Computed values

Au on Ti's site in amorphous TiN, mean over sites by DFT (r2SCAN) (remark: a learned potential made the glass) => Bader charge on the Au atom -0.24 e, atoms-in-molecules (AIM) volume of Au 20.5 Å^3, on-site magnetic moment of Au 0.0 μB, nearest-neighbor distance of Au 2.19 Å
amorphous W2N with one added Au atom, optimized from starting points in the largest free-volume pockets, avg. over sites by DFT (r2SCAN) (remark: a learned potential made the glass) => QB(Au), relaxed site -0.66 e, atoms-in-molecules (AIM) volume of Au at its stable site 20.4 Å^3, Au magnetic moment at the energy minimum 0.0 μB, equilibrium distance between Au and the closest atom 2.56 Å
amorphous Ru50Ta50 with one added Au atom, optimized from starting points in the largest free-volume pockets, avg. over sites by DFT (r2SCAN) (remark: a learned potential made the glass) => QB(Au), relaxed site -1.09 e, atoms-in-molecules (AIM) volume of Au at its stable site 19.7 Å^3, Au magnetic moment at the energy minimum 0.0 μB, equilibrium distance between Au and the closest atom 2.62 Å
one Au atom on free-standing monolayer 1T-HfS2 with one S vacancy in the upper face, where it lands from above by r2SCAN+rVV10 => Bader charge on the Au atom -0.60 e, shortest Au–Hf interatomic distance 2.80 Å
dimolybdenum nitride (Mo2N) (I41/amd), gold interstitial defect by DFT (r2SCAN) => Bader charge on Au -0.81 e, atomic magnetic moment of gold 0.0 μB, defect relaxation volume 23.6 Å^3, d_min(Au-Mo) 2.40 Å, d_min(Au-N) 2.84 Å
single Au atom on freestanding pristine monolayer WSe2 in the 1H phase, where the atom settles on the sheet by r2SCAN+rVV10 => Bader charge on the Au atom -0.10 e, Hirshfeld magnetic moment of Au 0.57 μB, total spin moment M_tot 1 μB, shortest Au–Se interatomic distance 2.82 Å
WSi2 (I4/mmm), Au migration by the interstitial mechanism by DFT (r2SCAN) => QTAIM charge of Au in the ground-state configuration -2.64 e, Au magnetic moment in the lowest-energy configuration 0.0 μB, relaxation volume Ω_rel of the lowest-energy state 28.9 Å^3, d_min(Au-Si) in the lowest-energy configuration 2.23 Å, d_min(Au-W) in the lowest-energy configuration 2.67 Å
amorphous TaN with one added Au atom, optimized from starting points in the largest free-volume pockets, avg. over sites by DFT (r2SCAN) (remark: a learned potential made the glass) => QB(Au), relaxed site -0.97 e, atoms-in-molecules (AIM) volume of Au at its stable site 21.6 Å^3, Au magnetic moment at the energy minimum 0.0 μB, equilibrium distance between Au and the closest atom 2.55 Å
platinum (Pt) (Fm-3m), substitutional Au solute on the Pt site at a coherent (111) twin boundary by DFT (r2SCAN) => Bader charge of Au at the site nearest the fault plane 0.03 e, nearest-neighbor distance of Au on the site nearest the fault plane 2.809 Å, gold Bader net charge away from the fault (bulk-like site) 0.04 e, dNN(Au) far from the fault 2.802 Å, ΔV_rel at a site remote from the fault plane 1.9 Å^3
one Au atom on free-standing monolayer InSe with one Se vacancy in the upper face, where it lands from below by r2SCAN+rVV10 => Bader charge on the Au atom -0.07 e, Hirshfeld magnetic moment of Au 0.45 μB, total spin moment M_tot 1 μB, shortest Au–Se interatomic distance 2.75 Å
Au substituted at the Ta position in non-crystalline Ta2N, average over sites by DFT (r2SCAN) (remark: a learned potential made the glass) => Bader charge on the Au atom -0.85 e, atoms-in-molecules (AIM) volume of Au 20.4 Å^3, on-site magnetic moment of Au 0.0 μB, nearest-neighbor distance of Au 2.40 Å
an extra Au atom in amorphous Ti42C17N41, relaxed from the largest voids, mean over sites by DFT (r2SCAN) (remark: a learned potential made the glass) => Bader charge of Au at the transition state of the easiest hop -0.21 e, Bader atomic volume of Au at the saddle point of the lowest-barrier jump 23.1 Å^3, magnetic moment of Au at the easiest hop's saddle 0.0 μB, nearest-neighbor distance of Au at the saddle point of the lowest-barrier hop 2.23 Å
single Au adatom on suspended single-layer 1H-MoS2 containing one S vacancy in its upper face, at 6% biaxial tension, adatom binding site reached from the lower side by r2SCAN+rVV10 => Bader charge on the Au atom 0.06 e, Hirshfeld magnetic moment of Au 0.03 μB, total spin moment M_tot 1 μB, shortest Au–S interatomic distance 2.25 Å
titanium(III) nitride (TiN) (Fm-3m), gold diffusion via vacancies, replacing nitrogen, with a nitrogen-site vacancy as its partner by DFT (r2SCAN) => net Bader charge of the Au atom in the transition state -1.16 e, μ(Au) at the transition state 0.0 μB, relaxation volume ΔV_rel at the transition state 23.3 Å^3, minimum Au-Ti distance at the transition state 2.36 Å, minimum Au-N distance at the transition state 2.94 Å
columbium (Nb) (Im-3m), Nb-site Au at the energy barrier top for 1/2[1-11] shear on (110) by DFT (r2SCAN) => Bader charge of Au at the site nearest the fault plane -1.60 e, nearest-neighbor distance of Au on the site nearest the fault plane 2.816 Å, gold Bader net charge away from the fault (bulk-like site) -1.64 e, dNN(Au) far from the fault 2.901 Å, ΔV_rel at a site remote from the fault plane -2.0 Å^3
Au adatom on suspended graphene containing a divacancy (DV), where the atom settles on the sheet by r2SCAN+rVV10 => Bader charge on the Au atom 0.59 e, shortest Au–C interatomic distance 1.98 Å
NiAl (Pm-3m), Au on Ni's site by DFT (r2SCAN) => Bader charge on Au -2.49 e, atomic magnetic moment of gold 0.0 μB, defect relaxation volume 8.8 Å^3, d_min(Au-Al) 2.59 Å, d_min(Au-Ni) 2.87 Å
amorphous Cu50Ta50 with one added Au atom, optimized from starting points in the largest free-volume pockets, avg. over sites by DFT (r2SCAN) (remark: a learned potential made the glass) => QB(Au), relaxed site -1.11 e, atoms-in-molecules (AIM) volume of Au at its stable site 20.2 Å^3, Au magnetic moment at the energy minimum 0.0 μB, equilibrium distance between Au and the closest atom 2.60 Å
titanium disilicide (TiSi2) (Fddd), gold diffusion via vacancies, Si-site substitutional–vacancy pair, vacancy also on the Si site, a shortest and c longest axis by DFT (r2SCAN) => net Bader charge of the Au atom in the transition state -1.12 e, μ(Au) at the transition state 0.0 μB, relaxation volume ΔV_rel at the transition state 11.3 Å^3, minimum Au-Si distance at the transition state 2.57 Å, minimum Au-Ti distance at the transition state 2.65 Å